Simulation summary

At the r2SCAN meta-GGA level, Ti2AlN (P63/mmc) (MAX-phase structure, in shear on (0001) along [1-100], other stresses relaxed) shows a Ti-Al bond length (most elongated bond of this type) under a shear strain of 0% of 2.822 Å, a Ti-Al bond length (most elongated bond of this type) under a shear strain of 1.4% of 2.846 Å, a Ti-Al bond length (most elongated bond of this type) under a shear strain of 3.5% of 2.889 Å, a Ti-Al bond length (most elongated bond of this type) under a shear strain of 7% of 2.978 Å, a Ti-Al bond length (most elongated bond of this type) under a shear strain of 10.5% of 3.105 Å and a Ti-Al bond length (most elongated bond of this type) under a shear strain of 12.2% of 3.196 Å.